[r²SCAN] KNi₂In₉ [P6/mmm, hexagonal]: lightness (L*) = 85, a* = 2, yellowness (b*) = 0.00, colour coordinate C* (CIELAB) = 2